Simulation summary

Compound & Symmetry & System & Method & Remark & Result \\
\hline
triclinic Ti5Li11O16(1-24) slab & P-1 & - & the study of adsorption in HSE06 (starting from r²SCAN's structures) & - & H adsorption energy (HSE06) -2.80 eV \\
trigonal Ca2Li10Te3Se4 & P-3m1 & - & r²SCAN+rVV10 & - & bulk modulus B 36 GPa \\
orthorhombic SnCoFe2(010) slab & Cmcm & - & r²SCAN & - & specific surface energy 1.11 J m-2 \\
monoclinic GaZn2Li4SbS8 & C2 & - & G0W0 from r²SCAN & - & calculated Eg (G0W0) 3.06 eV \\
CsCu4Sn5 & P-6m2 & - & a learned potential, on a structure that the potential relaxed and DFT didn't & - & volume after relaxation with a machine-learning interatomic potential instead of DFT 23.12 A^3/atom; MLIP formation energy (MLIP-relaxed structure, no DFT relaxation) -0.029 eV per atom; MLIP energy above competing phases (MLIP-relaxed structure, no DFT relaxation) 103 meV atom⁻¹ \\
Cs3Ge8Si15 & Pm-3n & - & r²SCAN & - & shear modulus 49 GPa; E 118 GPa \\
SbO2(OH)·H2O & P21 & - & r²SCAN+rVV10 & - & decomposition energy (negative if stable) -4 meV atom⁻¹ \\
orthorhombic MgSi2O5 & Pbcn & - & r²SCAN & - & total magnetic moment per atom 0.00 Bohr magnetons per atom \\
ZnCr(BO3)2 & R-3 & - & r²SCAN+rVV10 & - & total magnetic moment per atom 0.20 Bohr magnetons per atom \\
monoclinic KS9 & C2 & - & r²SCAN+rVV10 & - & formation energy from the elements -0.21 eV per atom \\
TaAlB4 & Cmcm & no spin & r²SCAN & - & formation energy from the elements -0.38 eV per atom \\
cubic ordered Mg0.25Zn0.75Po & P-43m & - & r²SCAN+rVV10 & - & density ρ 6.77 g/cm^3; decomposition energy (negative if stable) 17 meV atom⁻¹; cohesive energy per atom 2.45 eV per atom \\
Sr2ZrSiO6 & Fm-3m & - & r²SCAN & - & density ρ 5.54 g/cm^3; decomposition energy (negative if stable) 77 meV atom⁻¹; cohesive energy per atom 6.46 eV per atom \\
Sr5PtBi3 & P63/mcm & (0001) surface & r²SCAN+rVV10 & - & specific surface energy 0.68 J m-2 \\
tetragonal NiBF5(310) slab & P4/n & - & r²SCAN+U+rVV10 & - & specific surface energy 0.66 J m-2 \\
rhombohedral Ra5N3 & R-3m & - & r²SCAN+rVV10 & - & density ρ 7.15 g/cm^3; cohesive energy per atom 3.24 eV per atom \\
tetragonal TlNi11Nb3Sb2 & P4/mmm & - & r²SCAN & - & density ρ 8.91 g/cm^3; decomposition energy (negative if stable) 47 meV atom⁻¹; cohesive energy per atom 4.78 eV per atom; DOS at EF 0.40 per eV per atom \\
CaPt2Ga2 & I4/mmm & (112) surface & r²SCAN & - & specific surface energy 1.09 J m-2 \\
cubic ordered Mg0.75Zn0.25S & P-43m & - & DD-r²SCANH with spin-orbit coupling & - & calculated band-gap energy 5.06 eV \\
monoclinic NbCu2CsSe2S2 & Cc & - & r²SCAN+rVV10 & - & calculated band-gap energy 1.79 eV \\
rhombohedral ordered CdTe0.25S0.75 & R3m & - & HSE06 & - & calculated band-gap energy 0.67 eV \\
tetragonal ZrSm2PbO7(112) slab & P4122 & - & r²SCAN & - & specific surface energy 1.16 J m-2 \\
tetragonal SnPbRu4Zr2(113) slab & P4/mmm & - & r²SCAN & - & vacuum work function 3.92 eV \\
tetragonal ZrSc4N5(310) slab & I4/m & - & r²SCAN+rVV10 & - & vacuum work function 2.41 eV \\
Sr2Bi3FeO12 & P-1 & - & HSE06 & - & calculated band-gap energy 1.70 eV \\
BeSiAs2 & P21 & - & HSE06 & - & formation energy from the elements -0.28 eV per atom \\
V3W2O12 & Pbcn & - & r²SCAN & - & formation energy from the elements -2.42 eV per atom \\
monoclinic Al12Ba3S20 & P21 & - & r²SCAN & - & bulk modulus B 33 GPa \\
MgBeSc2O5 & Pbam & - & r²SCAN & - & V/N 10.7 A^3/atom \\
orthorhombic SnNiMn(001) slab & Cmcm & - & r²SCAN & on (001), with the saddle 0.47 eV below the gas & dissociative adsorption barrier of gas-phase H2S (r2SCAN) 0.00 eV \\
monoclinic Lu3Ba4HO7I2 & P21 & - & r²SCAN & - & total magnetic moment per atom 0.00 Bohr magnetons per atom \\
tetragonal FeTcTi2 & P4/mmm & - & r²SCAN & - & average energy of a set of vacancies 2.40 eV \\